Q: What does PBEsol ΔSCF on r²SCAN+rVV10 geometries give for a C atom (bonded to H and 2 C, and to Si of the surface) of intact adsorbed MgCp2 on dried amorphous SiO2, with strained, exposed Si and 1.4 free OH per nm² (coverage 0.69 per nm²) (remark: its lab check passed, but had no case like this; one small patch, and a learned potential made the glass; the surface is metastable, as it has a lower form; partly dissociated, with a bond stretched by over 18%; at best metastable, as a reacted form is lower)?
A: The core-level C 1s binding energy (from the vacuum level of the adsorbate-free surface, calibrated to one measured line) is 290.79 eV.

Task: estimate the HSE06 ΔSCF on r²SCAN+rVV10 geometries result for a C atom (bonded to 2 H, C and Zn) of intact adsorbed ZnEt2 on bare monoclinic HfO2(001) (coverage 0.95 per nm²) (remark: its lab check passed, but had no case like this; the surface is metastable, as it has a lower form).
Answer: core-level C 1s binding energy (from the vacuum level of the adsorbate-free surface, calibrated to one measured line) 289.16 eV

Q: What does r²SCAN ΔSCF on r²SCAN+rVV10 geometries give for a C atom (in a molecule with no bond to the surface; bonded to 3 H and Si; one of 2 alike) of intact adsorbed SiMe2(NMe2)2 on hydroxylated alpha-phase Al2O3 (0001) with 15.3 × 10¹⁴ bridging OH groups per cm² (coverage 0.73 per nm²) (remark: its lab check passed, but had no case like this)?
A: The core-level C 1s binding energy (from the vacuum level of the adsorbate-free surface, calibrated to one measured line) is 288.93 eV.